First-principles data

IrBa2O4(100) in I4/mmm, 10.0 Å thick layer by PBEsol -> E_vac − EF 3.27 eV
Cu4Ag(001) in C2/m, 12.4 Å thick layer by r²SCAN+D3(BJ)-ATM -> E_vac − EF 4.28 eV
TaGeSb, (100) slab, about 7 Å thick, orientation given in the ordered crystal's axes, with vanadium in place of the outermost tantalum by r²SCAN -> E_vac − EF 4.40 eV
AlGaIrCa(11-20) in R3m, 12.8 Å thick layer by r²SCAN -> E_vac − EF 4.09 eV
RuCo2Ni2 in C2/m, (100) surface, 7.2 Å film by PBEsol -> E_vac − EF 4.99 eV
Nb6CN2 in P-31m, (10-10) surface, 4.6 Å film by vdW-DF3-opt2 -> E_vac − EF 3.76 eV
AuAg in Pmma, (001) surface, 10.0 Å film by PBEsol (remark: doubtful) -> E_vac − EF 5.01 eV
CrMoAs2 in Pmc21, (010) surface, 6.2 Å film by v2-sregTM -> E_vac − EF 3.50 eV
ZrS(100) in P4/nmm, 16.1 Å thick layer by HSE03 -> E_vac − EF 3.28 eV
BiSnCuAu(11-20) in P3m1, 6.5 Å thick layer by LDA -> E_vac − EF 4.71 eV
WTaO4(100) in Pmn2_1, 8.3 Å thick layer by PBEsol (remark: doubtful: this method may have relaxed the cell to another structure than the given one) -> E_vac − EF 3.53 eV
InCuAuY(110) in F-43m, 9.5 Å thick layer by r²SCAN -> E_vac − EF 3.87 eV
PtNi2Cu3 in P-6m2, (11-20) surface, 7.7 Å film by HSE06 (remark: doubtful) -> E_vac − EF 4.39 eV
Ti4Ir3, (10-10) film, about 13 Å thick, with Nb for the outermost Ti by PBEsol -> E_vac − EF 3.92 eV
Ir4CoAl5 in P4/mmm, (110) surface, 8.4 Å film by LDA -> E_vac − EF 5.17 eV
Ag8Cr(001) in I4/mmm, 4.1 Å thick layer by PBEsol -> E_vac − EF 4.51 eV
Y5LaAs6(010) in C2/m, 18.5 Å thick layer by r²SCAN -> E_vac − EF 3.93 eV
Cu2NiFe(110) in P4mm, 5.3 Å thick layer by r²SCAN -> E_vac − EF 4.64 eV
AlZnIr2, (110) slab, approximately 13 Å thick, with Cu on the outermost Ir sites by PBEsol -> E_vac − EF 4.77 eV
W3Ti2, (0001) slab, roughly 9 Å in thickness, corresponding to a {111} face of the cubic parent by LDA -> E_vac − EF 3.74 eV
Al2Hf6N(111) in Fm-3m, 10.0 Å thick layer by PBEsol -> E_vac − EF 4.29 eV
Al8Mo2Nb(100) in C2/m, 13.6 Å thick layer by MVS -> E_vac − EF 3.82 eV
Sn4AgCo2(10-11) in R-3m, 10.7 Å thick layer by PBEsol -> E_vac − EF 4.37 eV
In2Ti6N(10-10) in P-3m1, 20.4 Å thick layer by HSE12s -> E_vac − EF 4.21 eV